Calculated properties

DFT (r2SCAN) run on Nb3MgO6 in P-62m, no. 189 finished: shear modulus = 70.8 GPa, tensile modulus = 184 GPa
hybrid DFT (HSE06) run on Zr7Hf8BiO32 in Cm, no. 8 finished: calculated band-gap energy = 2.63 eV
r2SCAN+rVV10 run on Al2In2Pd7Ni (10-1) surface in Pm, no. 6, spin-unpolarized finished: surface formation energy = 1.79 J/m^2
r2SCANh run on Y2S3 in Fddd finished: magnetic moment per atom = 0.00 μB/atom